Hf2TiSi3C6 (space group Cm) by DFT (PBE) => mean separation ⟨d⟩ between hafnium and its 4 closest neighbors 2.136 Å, mean separation ⟨d⟩ between titanium and its 4 closest neighbors 2.031 Å
SnHfIn$_{2}$Cu$_{2}$O$_{8}$ (space group Imm2, #44) by DFT (r2SCAN) => mean separation ⟨d⟩ between hafnium and its 4 closest neighbors 1.971 Å
HfInCuO$_{4}$ (space group Imma, #74) by DFT (r2SCAN) (remark: doubtful: the cells may differ in a second way, such as a distortion that only some of them made, so their differences needn't come from the stated change) => mean separation ⟨d⟩ between hafnium and its 4 closest neighbors 2.072 Å
hafnium silicate (HfSiO$_{4}$) (space group P2, #3) by DFT (PBEsol) => mean separation ⟨d⟩ between hafnium and its 4 closest neighbors 1.949 Å